Computed values

HSE06 on r2SCAN+rVV10 geometries run on freestanding Hf0.5Zr0.5O2 membrane with (100) faces and 6 cation layers, derived from the monoclinic P21/c polymorph, Hf and Zr in alternate planes, with 3 H2O taken up on each face per 27 Å² cell (remark: not checked against measurements; some molecules are loosely bound and turn easily; sensitive to the arrangement of H; the k-mesh can miss a band edge) finished: mean IE of the two faces = 7.31 eV, electron affinity E_vac − EC (avg. of both sides) = 1.79 eV, computed band gap (counting any surface states) = 5.52 eV
one-shot HSE06 on r2SCAN+rVV10 orbitals and geometries run on a free-standing (001) film of 6 cation layers cut from monoclinic (P21/c) HfO2, with 2 HF taken up on each face per 26 Å² cell (remark: this method missed its lab check; sensitive to the arrangement of H; the k-mesh can miss a band edge) finished: ionisation potential from the bulk valence band maximum at the higher-vacuum-level face = 8.66 eV, depth of the bulk valence band maximum below the lower of the two surface vacuum levels = 8.09 eV
one-shot HSE06 on r2SCAN+rVV10 orbitals and geometries run on freestanding ZrO2 membrane with (110) faces and 8 cation layers, derived from the monoclinic P21/c polymorph, with 2 H2O taken up on each face per 39 Å² cell (remark: not checked against measurements; sensitive to the arrangement of H; the k-mesh can miss a band edge) finished: mean IE of the two faces = 6.64 eV, electron affinity E_vac − EC (avg. of both sides) = 1.17 eV, computed band gap (counting any surface states) = 5.47 eV
HSE06 on r2SCAN+rVV10 geometries run on a free-standing (001) film of 3 cation layers cut from α-PbO2-type (Pbcn) TiO2, indexed on a 4.5 × 5.5 × 4.9 Å cell, bare (remark: this method missed its lab check; the k-mesh can miss a band edge) finished: IE from the bulk valence band edge (two-face mean) = 8.21 eV